DFT results

surface-hydroxylated m-HfO2(-111) (2.3 OH_t and 2.3 OH_br per nm²), Si atom (bonded to N and 3 C) of intact adsorbed SiMe3(NMe2), adsorption density 0.76 nm⁻² / r2SCAN+rVV10 / bond length d(Si-N): 1.83 Å / Si-C bond length (min): 1.86 Å / longest Si-C bond distance: 1.88 Å / Δz above the uppermost heavy atom of the adsorbate-free surface: 2.0 Å
pristine Ru(0001), Si atom (bonded to N and 3 C) of intact adsorbed SiMe3(NEt2), adsorption density 0.99 nm⁻² / r2SCAN+rVV10 / bond length d(Si-N): 1.82 Å / Si-C bond length (min): 1.86 Å / longest Si-C bond distance: 1.88 Å / Δz above the uppermost heavy atom of the adsorbate-free surface: 3.5 Å
β-Si3N4(0001) with 6.0 NH2 and 6.0 NH per nm², Si atom (in Cl2H2NSi; bonded to N and 2 Cl, and to N of the surface) of the adsorbed product of the step N-SiCl3* + NH3 → N-SiCl2(NH2)* + HCl (earlier: SiCl4 binds at N-H and loses Cl as HCl), coverage 0.67 per nm² / r2SCAN+rVV10 (remark: the product may have lower forms) / bond length d(Si-N): 1.69 Å / Si-Cl bond length (min): 2.07 Å / longest Si-Cl bond distance: 2.08 Å / Si–N(surf) bond length: 1.68 Å / Δz above the uppermost heavy atom of the adsorbate-free surface: 1.6 Å
InGaZnO4 (amorphous, 6.9 surface OH per nm²), Si atom (in a molecule with no bond to the surface; bonded to N and 3 C) of intact adsorbed SiMe3(NMe2), adsorption density 0.86 nm⁻² / r2SCAN+rVV10 (remark: one small patch, and a learned potential made the glass; the surface is metastable, as it has a lower form) / bond length d(Si-N): 1.78 Å / Si-C bond length (min): 1.86 Å / longest Si-C bond distance: 1.88 Å / Δz above the uppermost heavy atom of the adsorbate-free surface: 1.1 Å